At the AM05 level, Zn₂SeO (No. 115) (remark: doubtful) shows a DOS within ~0.4 eV of EF of 0.024 states/eV per atom.

At the PET-OMAD-S (machine-learned potential) level, a Cl dopant on a S site (ClS) (next to 1 Hg and 3 Zn) in mercury zinc sulfide HgZnS₂ (No. 186) (sublattice concentration 1/16) shows a substitution energy of 0.08 eV.

At the PBEsol level, a Co dopant on a Cu site (CoCu) in intermetallic CuAl₅ (No. 65) (sublattice concentration 1/6) shows a substitution energy of -0.57 eV.

At the r2SCAN level, a neutral Rh vacancy in RhO2 (P42/mnm) (24-atom cell) shows an avg. 1NN radial relaxation around the defect (+ outward, − inward) of 0.079 Å and a largest host-atom relaxation distance of 0.111 Å.

According to PET-MAD-S 1.6 (machine-learned potential), a Ta dopant on a Nb site (TaNb) in Nb₂Ti₂CN₃ (No. 139) (sublattice concentration 1/8) has a substitution energy of -0.05 eV.

At the PET-MAD-S 1.6 (machine-learned potential) level, intermetallic Nb₂W (No. 69) shows a volume per atom of 17.4 Å^3/atom.

At the LDA level, a two-dimensional (2D) nanosheet of 2H-vanadium disulfide (No. 194) (1-layer slab) shows a DOS within ~0.2 eV of EF of 0.635 states/eV per atom, a degree of spin polarisation around EF of -15.27 % and a largest single-site spin moment (m_max) of 0.794 μ_B.

At the HSE06@PBE level, the (110) CsCl-type cesium iodide surface (9.9 Å thin film) shows a theoretical bandgap energy of 4.15 eV. Experiment gives bulk CsI (Pm-3m) a band gap of 6.2 eV.

According to PBEsol, a (100)-oriented film of SnGeO₄ (t_film ≈ 10 Å, surface ∥ parent {110}_tet) has an ionization potential (IP) of 7.77 eV.

According to HSE06, a neutral Sn vacancy (VSn) (site 1 of 2) in tin carbide (No. 186) (32-atom supercell) (remark: doubtful: the moment doesn't fit the electron count, so bands are partly filled on this k-mesh) has a theoretical maximum gap around the Fermi energy of 0.252 eV, a theoretical ε(lowest unoccupied) − ε(highest occupied) of 0.000 eV, a total spin magnetic moment of the cell of 1.499 μ_B and a largest single-site spin moment (m_max) of 0.396 μ_B.

At the PBE level, Cu (Fm-3m) shows a DOS within ~0.4 eV of EF of 0.324 states/eV per atom, a Drude plasma energy ħω_p averaged over directions of 8.936 eV and a product of resistivity and electron mean free path, averaged over directions of 6.767 10⁻¹⁶ Ω m². Experiment gives Cu (Fm-3m) a plasma energy of 9.3 eV (optical constants).

At the PBEsol level, neutral antisite Sb on the In sublattice (SbIn) (next to 4 Sb) in In₃AsSb₂ (No. 156) (24-atom supercell, referenced to the pure elements) shows an energy of formation of 1.36 eV.

According to PBEsol, intermetallic Ti₂Mo₅ (No. 69) has a unit-cell parameter a of 3.124 Å, a length of lattice vector b of 4.507 Å and a c-axis length of 30.55 Å.

At the PBE level, a W dopant on a vanadium site (W_{V}) in vanadium niobium carbide V₂NbC₃ (No. 164) (doped with 25% tungsten) shows a DOS within ~0.4 eV of EF of 0.491 states/eV per atom.

According to HSE06@PBE, the (100) surface of alpha-cristobalite GeO2 (P41212) (9.9 Å film) has a theoretical bandgap energy of 5.11 eV. As measured, bulk GeO2 (rutile, P42/mnm) has a band gap of 4.68 eV.

According to PBE+rVV10L, a neutral Pd-on-Pt antisite in L10 PtPd (P4/mmm) (under -0.5% of biaxial strain in the (001) plane, 32-atom cell) (remark: doubtful) has a DOS within ~0.4 eV of EF of 1.499 states/eV per atom.